{"formula": "gaseous B(CF3)Cl2", "case": "name: dichloro(trifluoromethyl)borane", "xc": "binary-encounter-Bethe (BEB) theory on G0W0 levels//ωB97X-D3(BJ)", "remark": "not checked against measurements", "electron energy at the peak of the ionization cross section [eV]": 91}